We ran PBEsol on HSE06 geometries on Ta on Hf's site in HfZrO4 (Pc) (polar orthorhombic phase, Hf and Zr in alternate (001) planes, charge 0, spin 1/2, about C1 symmetry, nucleus: Zr with 7 O at 2.04 to 2.26 Å, 3.46 Å from the atom with the most spin) and found that its local spin population from Voronoi analysis is 0.022 electrons.

When Sc on Hf's site next to interstitial Cu in monoclinic HfO2 (P21/c) (charge -1, spin 1/2, about C1 symmetry, nucleus: Sc with 7 O at 2.11 to 2.31 Å and 1 Cu at 2.58 Å, part of the defect, 2.58 Å from the atom with the most spin) is calculated with PBEsol on HSE06 geometries (remark: this charge is never the stable one), the local spin population from Voronoi analysis is 0.009 electrons.

We ran PBEsol on HSE06 geometries on Bi on Si's site next to Se on Si's site in diamond cubic Si (Fd-3m) (charge 0, spin 1/2, about C3v symmetry, nucleus: Si with 3 Si at 2.33 to 2.34 Å and 1 Se at 2.44 Å, with the most spin, mean of 3 alike) (remark: probably depends on the cell's size) and found that its local spin population from Voronoi analysis is 0.081 electrons.

We ran PBEsol on HSE06 geometries on the P_C–F_C complex in 4H-carborundum (No. 186) (4H polytype, charge +1, spin 1/2, on the quasi-cubic site of C and the quasi-cubic site of C, about C1 symmetry, nucleus: F with 1 Si at 1.63 Å, part of the defect, 2.23 Å from the atom with the most spin) and found that its local spin population from Voronoi analysis is 0.054 electrons.

When the point defect Cu_Y in cubic yttrium(III) oxide (charge +1, spin 1/2, on the Y site with 6 O at a mean 2.28 Å, about C1 symmetry, nucleus: Y with 6 O at 2.21 to 2.44 Å, 2.33 Å from the atom with the most spin) is calculated with DD-PBE0 on HSE06 geometries, the local spin population from Voronoi analysis is -0.006 electrons.

We ran HSE06 on the point defect Pd_Ga in zinc blende gallium(III) arsenide (charge 0, spin 3/2, about Td symmetry, nucleus: Ga with 4 As at 2.45 Å, 6.94 Å from the atom with the most spin, mean of 12 alike) (remark: the ground state is unsure) and found that its local spin population from Voronoi analysis is -0.001 electrons and its p-orbital spin population in the atom's PAW sphere is -0.001 electrons.

When the V_Ga–Te_P complex in zinc blende gallium(III) phosphide (charge +1, spin 3/2, about C3v symmetry, nucleus: Ga with 4 P at 2.35 to 2.37 Å, 2.36 Å from the atom with the most spin, mean of 3 alike) is calculated with HSE06 (remark: the ground state is unsure), the local spin population from Voronoi analysis is 0.014 electrons, the Ns↑ − Ns↓ in the atom's PAW sphere is -0.003 electrons, the p-orbital spin population in the atom's PAW sphere is 0.002 electrons and the d contribution to the site's PAW-sphere spin magnetisation is 0.012 electrons.

When the Ti_Hf–Si_Hf complex in hafnium orthosilicate (No. 141) (charge -1, spin 1/2, about Cs symmetry, nucleus: Ti with 7 O at 1.97 to 2.21 Å, part of the defect and with the most spin) is calculated with HSE06, the local spin population from Voronoi analysis is 0.920 electrons, the Ns↑ − Ns↓ in the atom's PAW sphere is 0.006 electrons, the p-orbital spin population in the atom's PAW sphere is 0.007 electrons and the d contribution to the site's PAW-sphere spin magnetisation is 0.891 electrons.

When the point defect Ru_Ti in tetragonal strontium titanium oxide (charge 0, spin 1, about C1 symmetry, nucleus: Ru with 6 O at 1.90 to 2.01 Å, part of the defect and with the most spin) is calculated with HSE06 (remark: some of the distortion may be the host's own), the local spin population from Voronoi analysis is 1.452 electrons, the Ns↑ − Ns↓ in the atom's PAW sphere is 0.006 electrons, the p-orbital spin population in the atom's PAW sphere is 0.004 electrons and the d contribution to the site's PAW-sphere spin magnetisation is 1.428 electrons.

We ran HSE06 on Nb on Sn's site next to a vacancy of Sn in rutile SnO2 (P42/mnm) (charge -2, spin 1/2, about C1 symmetry, nucleus: Nb with 6 O at 1.80 to 2.17 Å, part of the defect, 5.02 Å from the atom with the most spin) and found that its local spin population from Voronoi analysis is 0.000 electrons.

We ran PBEsol on HSE06 geometries on the point defect Co_Si in sinoite (disilicon dinitride oxide) (charge +1, spin 3, about C1 symmetry, nucleus: Si with 1 O at 1.63 Å and 3 N at 1.71 Å, 3.18 Å from the atom with the most spin) (remark: not a gapped ground state in this method) and found that its local spin population from Voronoi analysis is 0.015 electrons.

We ran DD-PBE0 on HSE06 geometries on the H_i–V_Ge complex in diamond-cubic germanium (No. 227) (at the measured lattice, charge -2, spin 1/2, about Cs symmetry, nucleus: Ge with 4 Ge at 2.45 to 2.49 Å, 4.31 Å from the atom with the most spin, mean of 2 alike) (remark: probably depends on the cell's size; sensitive to the k-mesh) and found that its local spin population from Voronoi analysis is 0.033 electrons.

We ran PBEsol on HSE06 geometries on the O_i–Ta_Zr complex in monoclinic zirconium oxide (charge 0, spin 1/2, about C1 symmetry, nucleus: Zr with 7 O at 2.06 to 2.30 Å, 3.12 Å from the atom with the most spin) (remark: this charge is never the stable one) and found that its local spin population from Voronoi analysis is -0.005 electrons.

We ran DD-PBE0 on HSE06 geometries on the point defect Cu_Ge in argutite (germanium oxide) (charge -2, spin 1/2, about C2h symmetry, nucleus: Ge with 6 O at 1.83 to 1.96 Å, 3.38 Å from the atom with the most spin, mean of 2 alike) and found that its local spin population from Voronoi analysis is 0.002 electrons.

When the V_Si–P_Si complex in zirconium orthosilicate (No. 141) (charge 0, spin 1/2, about Cs symmetry, nucleus: P with 4 O at 1.53 to 1.55 Å, part of the defect, 3.4 Å from the atom with the most spin) is calculated with DD-PBE0 on HSE06 geometries, the local spin population from Voronoi analysis is 0.000 electrons.

When Hf on Si's site next to a vacancy of N in β-Si3N4 (P63/m) (charge 0, spin 1/2, on the N site with 3 Si at a mean 1.73 Å, about Cs symmetry, nucleus: Hf with 4 N at 2.01 to 2.74 Å, part of the defect and with the most spin) is calculated with HSE06, the local spin population from Voronoi analysis is 0.269 electrons, the Ns↑ − Ns↓ in the atom's PAW sphere is 0.001 electrons, the p-orbital spin population in the atom's PAW sphere is 0.008 electrons and the d contribution to the site's PAW-sphere spin magnetisation is 0.195 electrons.